Calculated properties

| Compound | Symmetry | Method | Result |
|---|---|---|---|
| monoclinic BeV2O6 | C2 | DFT-r2SCAN | net magnetization 0.00 μ_B/atom |
| tetragonal rubidium tetrafluoridobromate(III) | I4/mcm | r²SCAN+rVV10 | dn_avg/dP 17.46 10⁻³ per GPa; largest longitudinal-mode acousto-optic figure of merit 25.43 10⁻¹⁵ s³/kg; largest Brillouin scattering figure of merit n⁷p²/ρv 271.9 10⁻⁹ m² s/kg |
| orthorhombic NaLaSnSe4 | Ama2 | r²SCAN+rVV10 | crystallographic density D_x 5.08 g/cm³; atomisation energy per atom 4.14 eV atom⁻¹ |
| trigonal Sc3Be8P8 | P-3m1 | DFT-r2SCAN | net magnetization 0.00 μ_B/atom |
| CaYHg2 | Fm-3m | DFT-PBEsol | E_form -0.62 eV atom⁻¹ |
| monoclinic niobium(IV) oxychloride | C2 | r²SCAN+D4 | crystallographic density D_x 3.63 g/cm³; ΔE vs. competing phases -38 meV/atom |
| orthorhombic lanthanum oxycyanamide | Fmm2 | DFT-r2SCAN | net magnetization 0.00 μ_B/atom |
| CsCuO | Cmcm | r²SCAN+rVV10 | crystallographic density D_x 4.67 g/cm³; ΔE vs. competing phases -48 meV/atom; atomisation energy per atom 3.68 eV atom⁻¹ |
| monoclinic RbB5C | Pm | DFT-r2SCAN | ε_∞ 5.93; lowest zone-centre optical mode frequency 134 cm⁻¹; highest optical phonon frequency for q → 0 including the nonanalytic term 1188 cm⁻¹ |
| hexagonal Li3TiB4H | P-6m2 | DFT-r2SCAN | calculated electronic band gap 0.00 eV |
| rhombohedral LiBi(CO3)2 | R-3 | DFT-r2SCAN | net magnetization 0.00 μ_B/atom |
| YGeI | P-3m1 | r²SCAN+rVV10 | mean atomic volume 29.4 Å³ per atom |